Simulation summary

* orthorhombic KNaTiS₃ in Cmcm: r²SCAN+rVV10 electron density of states mass 1.4 m_e, effective density of conduction states at 300 K 4.3e+19 per cm³, distance to the next conduction band 0.68 eV, hole mass 1.3 m_e, hole density of states mass 3.8 m_e, effective density of valence states at 300 K 1.8e+20 per cm³
* C15H13FN2O in C2: r²SCAN+rVV10 volume 9.4 Å³ per atom